DFT results

scalar-relativistic MP2 predicts that a two-atom system of uncharged B and As in free space (zero of energy at infinitely separated atoms, lowest electronic state obtained) (remark: not checked against measurements) has an interatomic potential energy U(r) at r = 0.35 Å of 972.5 eV, an interatomic potential energy U(r) at r = 0.4 Å of 699.7 eV, an interatomic potential energy U(r) at r = 0.45 Å of 502.3 eV, an interatomic potential energy U(r) at r = 0.5 Å of 364.2 eV, an interatomic potential energy U(r) at r = 0.6 Å of 201.1 eV and an interatomic potential energy U(r) at r = 0.7 Å of 118.6 eV.

scalar-relativistic LDA predicts that a two-atom system of uncharged Ga and Tc in free space (zero of energy at infinitely separated atoms, lowest electronic state obtained) (remark: not checked against measurements) has an interatomic potential energy U(r) at r = 0.7 Å of 599.0 eV, an interatomic potential energy U(r) at r = 0.8 Å of 354.9 eV, an interatomic potential energy U(r) at r = 0.9 Å of 219.4 eV, an interatomic potential energy U(r) at r = 1 Å of 137.9 eV, an interatomic potential energy U(r) at r = 1.1 Å of 87.00 eV and an interatomic potential energy U(r) at r = 1.2 Å of 54.94 eV.

scalar-relativistic MP2 predicts that a two-atom system of uncharged Li and Si in free space (zero of energy at infinitely separated atoms, lowest electronic state obtained) (remark: not checked against measurements) has an interatomic potential energy U(r) at r = 0.6 Å of 90.91 eV, an interatomic potential energy U(r) at r = 0.7 Å of 55.10 eV, an interatomic potential energy U(r) at r = 0.8 Å of 35.06 eV, an interatomic potential energy U(r) at r = 0.9 Å of 23.45 eV, an interatomic potential energy U(r) at r = 1 Å of 16.39 eV and an interatomic potential energy U(r) at r = 1.1 Å of 11.81 eV.

scalar-relativistic Hartree-Fock gives a two-atom system of uncharged C and Sr in free space (zero of energy at infinitely separated atoms, lowest electronic state obtained) (remark: not checked against measurements) an interatomic potential energy U(r) at r = 0.125 Å of 10668.6 eV, an interatomic potential energy U(r) at r = 0.15 Å of 7693.8 eV, an interatomic potential energy U(r) at r = 0.2 Å of 4463.8 eV, an interatomic potential energy U(r) at r = 0.25 Å of 2895.3 eV, an interatomic potential energy U(r) at r = 0.3 Å of 1968.8 eV and an interatomic potential energy U(r) at r = 0.35 Å of 1356.6 eV.

scalar-relativistic r²SCAN gives a two-atom system of uncharged Cr and Bi in free space (zero of energy at infinitely separated atoms, lowest electronic state obtained) (remark: not checked against measurements) an interatomic potential energy U(r) at r = 0.3 Å of 10993.5 eV, an interatomic potential energy U(r) at r = 0.35 Å of 7290.1 eV, an interatomic potential energy U(r) at r = 0.4 Å of 4984.1 eV, an interatomic potential energy U(r) at r = 0.45 Å of 3532.5 eV, an interatomic potential energy U(r) at r = 0.5 Å of 2571.6 eV and an interatomic potential energy U(r) at r = 0.6 Å of 1408.9 eV.

scalar-relativistic r²SCAN gives an isolated pair of neutral Ni and Xe atoms (lowest electronic state found, relative to the separate atoms) (remark: not checked against measurements) an interatomic potential energy U(r) at r = 0.7 Å of 704.3 eV, an interatomic potential energy U(r) at r = 0.8 Å of 427.2 eV, an interatomic potential energy U(r) at r = 0.9 Å of 257.9 eV, an interatomic potential energy U(r) at r = 1 Å of 156.9 eV, an interatomic potential energy U(r) at r = 1.1 Å of 97.17 eV and an interatomic potential energy U(r) at r = 1.2 Å of 61.23 eV.

scalar-relativistic r²SCAN gives a two-atom system of uncharged Na and Ba in free space (zero of energy at infinitely separated atoms, lowest electronic state obtained) (remark: not checked against measurements) an interatomic potential energy U(r) at r = 0.5 Å of 1150.5 eV, an interatomic potential energy U(r) at r = 0.6 Å of 682.5 eV, an interatomic potential energy U(r) at r = 0.7 Å of 419.2 eV, an interatomic potential energy U(r) at r = 0.8 Å of 258.6 eV, an interatomic potential energy U(r) at r = 0.9 Å of 163.8 eV and an interatomic potential energy U(r) at r = 1 Å of 108.4 eV.

scalar-relativistic Hartree-Fock gives an isolated pair of neutral B and S atoms (lowest electronic state found, relative to the separate atoms) (remark: not checked against measurements) an interatomic potential energy U(r) at r = 0.3 Å of 886.5 eV, an interatomic potential energy U(r) at r = 0.35 Å of 618.9 eV, an interatomic potential energy U(r) at r = 0.4 Å of 441.6 eV, an interatomic potential energy U(r) at r = 0.45 Å of 322.6 eV, an interatomic potential energy U(r) at r = 0.5 Å of 241.3 eV and an interatomic potential energy U(r) at r = 0.6 Å of 145.0 eV.

scalar-relativistic MP2 predicts that an isolated pair of neutral Nb and I atoms (lowest electronic state found, relative to the separate atoms) (remark: not checked against measurements) has an interatomic potential energy U(r) at r = 0.35 Å of 8450.9 eV, an interatomic potential energy U(r) at r = 0.4 Å of 5803.9 eV, an interatomic potential energy U(r) at r = 0.45 Å of 4171.9 eV, an interatomic potential energy U(r) at r = 0.5 Å of 3105.3 eV, an interatomic potential energy U(r) at r = 0.6 Å of 1792.8 eV and an interatomic potential energy U(r) at r = 0.7 Å of 1042.6 eV.

scalar-relativistic r²SCAN predicts that a two-atom system of uncharged Fe and Br in free space (zero of energy at infinitely separated atoms, lowest electronic state obtained) (remark: not checked against measurements) has an interatomic potential energy U(r) at r = 0.25 Å of 9429.9 eV, an interatomic potential energy U(r) at r = 0.3 Å of 6200.1 eV, an interatomic potential energy U(r) at r = 0.35 Å of 4188.2 eV, an interatomic potential energy U(r) at r = 0.4 Å of 2844.2 eV, an interatomic potential energy U(r) at r = 0.45 Å of 2002.9 eV and an interatomic potential energy U(r) at r = 0.5 Å of 1460.2 eV.

scalar-relativistic Hartree-Fock predicts that an isolated pair of neutral Ar and K atoms (lowest electronic state found, relative to the separate atoms) (remark: not checked against measurements) has an interatomic potential energy U(r) at r = 0.45 Å of 1078.0 eV, an interatomic potential energy U(r) at r = 0.5 Å of 819.0 eV, an interatomic potential energy U(r) at r = 0.6 Å of 507.3 eV, an interatomic potential energy U(r) at r = 0.7 Å of 336.6 eV, an interatomic potential energy U(r) at r = 0.8 Å of 224.5 eV and an interatomic potential energy U(r) at r = 0.9 Å of 148.0 eV.

scalar-relativistic PBE0 gives an isolated pair of neutral Y and Cd atoms (lowest electronic state found, relative to the separate atoms) (remark: not checked against measurements) an interatomic potential energy U(r) at r = 2.2 Å of 2.493 eV, an interatomic potential energy U(r) at r = 2.4 Å of 1.123 eV, an interatomic potential energy U(r) at r = 2.6 Å of 0.475 eV, an interatomic potential energy U(r) at r = 2.8 Å of 0.059 eV and an interatomic potential energy U(r) at r = 3 Å of -0.142 eV.

scalar-relativistic CCSD(T) gives a two-atom system of uncharged O and Ne in free space (zero of energy at infinitely separated atoms, lowest electronic state obtained) (remark: not checked against measurements) an interatomic potential energy U(r) at r = 2.2 Å of 0.142 eV, an interatomic potential energy U(r) at r = 2.4 Å of 0.049 eV and an interatomic potential energy U(r) at r = 2.6 Å of 0.013 eV.

scalar-relativistic LDA predicts that a two-atom system of uncharged Zr and Tl in free space (zero of energy at infinitely separated atoms, lowest electronic state obtained) (remark: not checked against measurements) has an interatomic potential energy U(r) at r = 0.35 Å of 10854.6 eV, an interatomic potential energy U(r) at r = 0.4 Å of 7474.2 eV, an interatomic potential energy U(r) at r = 0.45 Å of 5228.1 eV, an interatomic potential energy U(r) at r = 0.5 Å of 3729.8 eV, an interatomic potential energy U(r) at r = 0.6 Å of 2045.2 eV and an interatomic potential energy U(r) at r = 0.7 Å of 1198.0 eV.

scalar-relativistic PBE0 gives an isolated pair of neutral Cl and Ru atoms (lowest electronic state found, relative to the separate atoms) (remark: not checked against measurements) an interatomic potential energy U(r) at r = 0.6 Å of 778.6 eV, an interatomic potential energy U(r) at r = 0.7 Å of 472.7 eV, an interatomic potential energy U(r) at r = 0.8 Å of 289.8 eV, an interatomic potential energy U(r) at r = 0.9 Å of 174.1 eV, an interatomic potential energy U(r) at r = 1 Å of 105.6 eV and an interatomic potential energy U(r) at r = 1.1 Å of 64.84 eV.

scalar-relativistic r²SCAN predicts that a two-atom system of uncharged B and Au in free space (zero of energy at infinitely separated atoms, lowest electronic state obtained) (remark: not checked against measurements) has an interatomic potential energy U(r) at r = 0.5 Å of 632.2 eV, an interatomic potential energy U(r) at r = 0.6 Å of 361.1 eV, an interatomic potential energy U(r) at r = 0.7 Å of 211.4 eV, an interatomic potential energy U(r) at r = 0.8 Å of 122.8 eV, an interatomic potential energy U(r) at r = 0.9 Å of 71.72 eV and an interatomic potential energy U(r) at r = 1 Å of 41.81 eV.